First-principles data

According to r2SCAN+rVV10, a film of CdCN₂(11-20) (R-3m) on BaGeF₆(11-20) (R-3m) has an ideal work of separation of 0.455 J/m², a shortest film–substrate distance of 2.50 angstrom and an interface dipole of -0.393 eV. According to r2SCAN+rVV10, a film of Na(100) (Im-3m) on FePt(001) (P4/mmm), lattice match 3 has an ideal work of separation of 1.86 J/m², a shortest film–substrate distance of 2.83 angstrom and a Φ(film) − Φ(substrate) of -2.48 eV. At the r2SCAN+rVV10 level, a film of Co₂FeGa(100) (Fm-3m) on PtP₂(100) (Pa-3) (remark: this method failed a lab check: work of separation) shows an ideal work of separation of 3.93 J/m². According to r2SCAN+rVV10, a film of HgI₂(001) (P4₂/nmc) on CdS(11-20) (P6₃mc) has an ideal work of separation of 0.173 J/m², a shortest film–substrate distance of 3.48 angstrom and an interface dipole of -0.229 eV. According to r2SCAN+rVV10, a film of CdTe(110) (F-43m) on SnO₂(100) (P4₂/mnm), lattice match 4 has an ideal work of separation of 0.402 J/m², a shortest film–substrate distance of 2.15 angstrom and an interface dipole of -1.30 eV. According to r2SCAN+rVV10, a film of Ag₂F(10-10) (P-3m1) on TiO(20-1) (C2/m) has an ideal work of separation of 2.56 J/m², a shortest film–substrate distance of 1.89 angstrom and a Φ(film) − Φ(substrate) of 2.16 eV. According to r2SCAN+rVV10, a film of ZnS(110) (F-43m) on SnNb₂O₆(100) (C2/c) has an ideal work of separation of 0.376 J/m², a shortest film–substrate distance of 1.98 angstrom and an interface dipole of 1.47 eV. At the r2SCAN+rVV10 level, a film of GaP(110) (F-43m) on BN(110) (F-43m) shows an ideal work of separation of 0.364 J/m², a shortest film–substrate distance of 1.83 angstrom and an interface dipole of -0.586 eV. According to r2SCAN+rVV10, a film of Pt(111) (Fm-3m) on V₆C₅(0001) (P3₁12) has an ideal work of separation of 4.84 J/m², a shortest film–substrate distance of 1.92 angstrom and a Φ(film) − Φ(substrate) of 0.331 eV. According to r2SCAN+rVV10, a film of TiSi₂(010) (Cmcm) on ZnSb(100) (Pbca) (remark: this method failed a lab check: work of separation) has an ideal work of separation of 1.69 J/m². At the r2SCAN+rVV10 level, R-3m Bi3Se4(0001) on Pm-3n V3Sb(111) shows an ideal work of separation of 2.84 J/m², a shortest film–substrate distance of 2.37 angstrom and a Φ(film) − Φ(substrate) of 1.18 eV. According to r2SCAN+rVV10, a film of CoPt(100) (P4/mmm) on NbP(103) (I4₁md) has an ideal work of separation of 3.32 J/m², a shortest film–substrate distance of 2.18 angstrom and a Φ(film) − Φ(substrate) of -0.543 eV. According to r2SCAN+rVV10, a film of Ar(111) (Fm-3m) on SrF₂(111) (Fm-3m) has an ideal work of separation of 0.0967 J/m², a shortest film–substrate distance of 3.47 angstrom and an interface dipole of -0.103 eV. At the r2SCAN+rVV10 level, Fm-3m CoSi2(110) on Pmc21 AlGaN2(100) [wurtzite (11-20)] (remark: this method failed a lab check: work of separation) shows an ideal work of separation of 2.36 J/m². At the r2SCAN+rVV10 level, a film of Nb₃Si₂(110) (P4/mbm) on MgCl₂(0001) (P-3m1) (remark: this method failed a lab check: work of separation) shows an ideal work of separation of 0.254 J/m². At the r2SCAN+rVV10 level, a film of Fe₂B(001) (I4/mcm) on Sr₄As₂O(001) (I4/mmm) (remark: this method failed a lab check: work of separation) shows an ideal work of separation of 1.30 J/m².